Simulation summary

At the GGA-PBEsol level, InGaPSb (space group P3m1) (on the lattice of InGaAsSb) shows an average distance from each atom to its closest neighbor of 2.600 angstrom and a ⟨d_NN⟩ (P site, 4-fold coordination) of 2.565 angstrom.
According to DFT-LDA, H2Na2OS (space group Pm) (+1.6% axial strain along [001] at fixed cross-section) has an average distance from each atom to its closest neighbor of 1.547 angstrom, a distance from oxygen to the closest atom in its first coordination shell of 0.978 angstrom and a longest O–neighbour distance in the first coordination sphere of 0.978 angstrom.
At the DFT-LDA level, AlInSb2 (space group R3m) (cell parameters taken from InGaSb2) shows an average distance from each atom to its closest neighbor of 2.677 angstrom and a ⟨d_NN⟩ (Al site, 4-fold coordination) of 2.670 angstrom.
At the GGA-PBEsol level, In2GeSiO7 (space group Cm) (+1.5% uniaxial strain along [100], other dimensions held) shows an average distance from each atom to its closest neighbor of 1.768 angstrom, a distance from oxygen to the closest atom in its first coordination shell of 1.619 angstrom and a longest O–neighbour distance in the first coordination sphere of 1.762 angstrom.
According to GGA-PBE, ZrTiO4 (space group I-4m2) (+1.6% biaxial strain in the (001) plane, other dimensions held) has an average distance from each atom to its closest neighbor of 2.017 angstrom, a distance from zirconium to the closest atom in its first coordination shell of 2.072 angstrom and a longest Zr–neighbour distance in the first coordination sphere of 2.185 angstrom.
According to GGA-PBEsol, Ge2N2O (space group Cmc2_1) (+1.6% biaxial strain parallel to (001), zero out-of-plane strain) (remark: doubtful) has an average distance from each atom to its closest neighbor of 1.795 angstrom and a distance from germanium to the closest atom in its first coordination shell of 1.772 angstrom.
At the r²SCAN level, CGe7Si8 (space group Amm2) (+2% axial strain along [100] at fixed cross-section) shows an average distance from each atom to its closest neighbor of 2.282 angstrom, a distance from silicon to the closest atom in its first coordination shell of 1.942 angstrom and a longest Si–neighbour distance in the first coordination sphere of 2.426 angstrom.
According to GGA-PBE, a 2D sheet of O2V (cell parameters taken from WO2) has an average distance from each atom to its closest neighbor of 1.987 angstrom, a geometric thickness (center to center of the outermost atoms) of 2.242 angstrom and a ⟨d_NN⟩ (V site, 6-fold coordination) of 1.987 angstrom.
At the PBE+D3(BJ) level, NbS3TeW (space group P3m1) (+1.6% biaxial strain parallel to (0001), zero out-of-plane strain) shows an average distance from each atom to its closest neighbor of 2.501 angstrom, a distance from tellurium to the closest atom in its first coordination shell of 2.730 angstrom and a longest Te–neighbour distance in the first coordination sphere of 2.730 angstrom.
At the GGA-PBEsol level, Ge2Si3 (space group C2/m) (+2.4% biaxial strain parallel to (001), zero out-of-plane strain) shows an average distance from each atom to its closest neighbor of 2.412 angstrom, a distance from silicon to the closest atom in its first coordination shell of 2.382 angstrom and a longest Si–neighbour distance in the first coordination sphere of 2.450 angstrom.
According to rev-vdW-DF2, MoSSe3W (space group P3m1) (applied [1-100]–[11-20] shear of +3%) has an average distance from each atom to its closest neighbor of 2.490 angstrom, a distance from sulfur to the closest atom in its first coordination shell of 2.418 angstrom and a longest S–neighbour distance in the first coordination sphere of 2.441 angstrom.
According to GGA-PBE, CoGa3 (space group P4_2/mnm) (+2% axial strain along [100] at fixed cross-section) has an average distance from each atom to its closest neighbor of 2.394 angstrom, a distance from gallium to the closest atom in its first coordination shell of 2.386 angstrom and a longest Ga–neighbour distance in the first coordination sphere of 2.937 angstrom.